Crystal	Case	Functional	Central Sn atomic charge (IAO) [e]	Intrinsic atomic orbital (IAO) charge of the departing oxygen [e]
the second transition state in the aqueous cleavage of the Sn-O bond of Sn(OH)3-OIn(OH)2(H2O) (a cluster model of an oxide of In, Ga, Zn or Sn, such as IGZO or ITO) by HCl	3 further explicit waters, etchant at 1 mol/L, its parts already together, a path on which the metal first binds the new group; at this point: Sn-O breaks	ωB97M-V/SMD//B3LYP-D4	1.82	-0.93